TaMo8 in I4/mmm was studied in HSE06, where its density of states within about 0.2 eV of the Fermi level equals 0.392 states/eV per atom.
δ-AuSn in P63/mmc was studied in PBEsol, where its density of states within about 0.2 eV of the Fermi level equals 0.328 states/eV per atom and its mean Fermi velocity equals 11.51 10⁵ m/s.
BaMg4Ge2Si in P4/mmm was studied in HSE03, where its density of states within about 0.2 eV of the Fermi level equals 0.128 states/eV per atom.
Within PBEsol, NiNbAl2 in P4/mmm is found to have a density of states within about 0.2 eV of the Fermi level of 0.564 states/eV per atom, a mean Fermi velocity of 4.018 10⁵ m/s, a shear modulus (Hill average) of 88.27 GPa, a Young's modulus (Hill average) of 223.5 GPa, an elastic constant C11 of 255.9 GPa and an elastic constant C12 of 108.0 GPa.
AgCoP in F-43m (on the lattice of RhCoP) was studied in r2SCAN, where its density of states within about 0.2 eV of the Fermi level equals 0.388 states/eV per atom, its mean Fermi velocity equals 6.246 10⁵ m/s, its spin polarisation near the Fermi level equals 9.61 % and its largest spin moment on one atom equals 1.154 μB.
ZrV3C4 in Pmm2 (in the unit cell of TiV3C4) was studied in r2SCAN, where its density of states within about 0.2 eV of the Fermi level equals 0.450 states/eV per atom.
ordered Sn0.5Ge0.5 in P63mc ([0001] axis strained uniaxially by -1%) was studied in r2SCAN, where its density of states within about 0.2 eV of the Fermi level equals 0.026 states/eV per atom, its energy relative to the unstrained cell equals 1.220 meV/atom and its uniaxial stress, positive in tension equals -1.219 GPa.
rock-salt GaTe in Fm-3m was studied in optPBE-vdW, where its density of states within about 0.2 eV of the Fermi level equals 0.455 states/eV per atom and its mean Fermi velocity equals 10.14 10⁵ m/s.
Zr4N3 in I4/mmm was studied in LDA, where its density of states within about 0.2 eV of the Fermi level equals 0.506 states/eV per atom.
Within PBEsol, YCuAl in C2/m (in the unit cell of YCuZn) is found to have a density of states within about 0.2 eV of the Fermi level of 0.640 states/eV per atom, a Drude plasma energy (mean over directions) of 4.110 eV and a resistivity times mean free path, ρλ (mean over directions) of 12.68 10⁻¹⁶ Ω m².
Co2HfSi2 in I4/mmm was studied in r2SCAN, where its density of states within about 0.2 eV of the Fermi level equals 0.428 states/eV per atom.
CaPtZnAl2 in I4mm was studied in AM05+SOC, where its density of states within about 0.2 eV of the Fermi level equals 0.489 states/eV per atom.
Within r2SCAN, TiTa3 in P4/mmm is found to have a density of states within about 0.2 eV of the Fermi level of 1.560 states/eV per atom, a mean Fermi velocity of 4.194 10⁵ m/s, a Drude plasma energy (mean over directions) of 7.358 eV, a Drude plasma energy (in the basal plane) of 7.136 eV, a Drude plasma energy (along c) of 7.784 eV and a resistivity times mean free path, ρλ (mean over directions) of 4.664 10⁻¹⁶ Ω m².
Within r2SCAN, NbNi in Cmcm is found to have a density of states within about 0.2 eV of the Fermi level of 1.033 states/eV per atom, a mean Fermi velocity of 2.752 10⁵ m/s, a Drude plasma energy (mean over directions) of 4.335 eV and a resistivity times mean free path, ρλ (mean over directions) of 8.275 10⁻¹⁶ Ω m².
Within PBEsol, LaYGaSi in Amm2 is found to have a density of states within about 0.2 eV of the Fermi level of 0.800 states/eV per atom, a mean Fermi velocity of 2.606 10⁵ m/s, a shear modulus (Hill average) of 45.00 GPa, a Young's modulus (Hill average) of 111.5 GPa, a Drude plasma energy (mean over directions) of 3.026 eV and a resistivity times mean free path, ρλ (mean over directions) of 17.39 10⁻¹⁶ Ω m².
SrAlSi in P4/nmm was studied in r2SCAN, where its density of states within about 0.2 eV of the Fermi level equals 0.618 states/eV per atom, its Drude plasma energy (mean over directions) equals 4.227 eV, its Drude plasma energy (in the basal plane) equals 4.767 eV, its Drude plasma energy (along c) equals 2.856 eV, its resistivity times mean free path, ρλ (mean over directions) equals 15.18 10⁻¹⁶ Ω m² and its resistivity times mean free path, ρλ (in the basal plane) equals 12.37 10⁻¹⁶ Ω m².
Within r2SCAN, VNi6Bi in P4/mmm ((001) in-plane biaxial strain of -2%) (remark: doubtful: the average over energy may be far from the value at the Fermi level itself, and can even change the other way) is found to have a density of states within about 0.2 eV of the Fermi level of 0.728 states/eV per atom.
Zr3Mo in Immm was studied in LDA (VWN), where its density of states within about 0.2 eV of the Fermi level equals 1.101 states/eV per atom and its mean Fermi velocity equals 3.558 10⁵ m/s.
Ti2AlSn in I-4m2 was studied in PBEsol, where its density of states within about 0.2 eV of the Fermi level equals 0.661 states/eV per atom, its mean Fermi velocity equals 3.305 10⁵ m/s, its shear modulus (Hill average) equals 70.04 GPa, its Young's modulus (Hill average) equals 175.5 GPa, its elastic constant C11 equals 189.2 GPa and its elastic constant C12 equals 128.0 GPa.
Ta2MoNi in P4/mmm was studied in HSE06, where its density of states within about 0.2 eV of the Fermi level equals 0.620 states/eV per atom, its mean Fermi velocity equals 3.981 10⁵ m/s, its shear modulus (Hill average) equals 69.91 GPa, its Young's modulus (Hill average) equals 190.4 GPa, its elastic constant C11 equals 378.9 GPa and its elastic constant C12 equals 189.8 GPa.
Within LDA, SnPt2Se6 in P-3m1 (+0.5% biaxial strain in the (0001) plane) is found to have a density of states within about 0.2 eV of the Fermi level of 0.140 states/eV per atom.
Ti2Nb2Ru in R-3m was studied in r²SCAN+SOC, where its density of states within about 0.2 eV of the Fermi level equals 1.094 states/eV per atom.
Within HISS, NiAg2In in I4/mmm (in the unit cell of AuAg2In) is found to have a density of states within about 0.2 eV of the Fermi level of 0.282 states/eV per atom, a spin polarisation near the Fermi level of -5.48 % and a largest spin moment on one atom of 0.989 μB.
SnGe4C in I-4m2 (under 1 GPa) was studied in WC, where its density of states within about 0.2 eV of the Fermi level equals 0.251 states/eV per atom.
Y2CuTe in R3m was studied in r²SCAN+SOC, where its density of states within about 0.2 eV of the Fermi level equals 0.743 states/eV per atom and its mean Fermi velocity equals 2.939 10⁵ m/s.
CuPtF6 in R-3 ([0001] axis strained uniaxially by +2%) was studied in LDA+SOC, where its density of states within about 0.2 eV of the Fermi level equals 0.682 states/eV per atom, its largest spin moment on one atom equals 0.615 μB and its largest orbital moment on one atom, in size equals 0.068 μB.
Sc4AsP2Te in Cmmm was studied in r2SCAN, where its density of states within about 0.2 eV of the Fermi level equals 0.258 states/eV per atom.
HfSnSe4 in Cmmm was studied in r2SCAN, where its density of states within about 0.2 eV of the Fermi level equals 0.138 states/eV per atom.
Within WC, Zn3GeN in Pm-3m is found to have a density of states within about 0.2 eV of the Fermi level of 0.423 states/eV per atom.
Within PBEsol, MoVAl6 in P4/mmm is found to have a density of states within about 0.2 eV of the Fermi level of 0.543 states/eV per atom, a shear modulus (Hill average) of 85.12 GPa, a Young's modulus (Hill average) of 211.6 GPa, an elastic constant C11 of 203.2 GPa, an elastic constant C12 of 140.2 GPa and an elastic constant C13 of 68.79 GPa.
Within PBEsol, MgTaRu2 in P4/mmm is found to have a density of states within about 0.2 eV of the Fermi level of 0.564 states/eV per atom, a mean Fermi velocity of 4.638 10⁵ m/s, a shear modulus (Hill average) of 93.64 GPa, a Young's modulus (Hill average) of 240.0 GPa, an elastic constant C11 of 364.4 GPa and an elastic constant C12 of 136.3 GPa.
Within HSE06, RhPt5 in Cmmm (+3% biaxial strain in the (010) plane) is found to have a density of states within about 0.2 eV of the Fermi level of 1.292 states/eV per atom, an energy relative to the unstrained cell of 14.94 meV/atom and a mean in-plane stress, positive in tension of 3.556 GPa.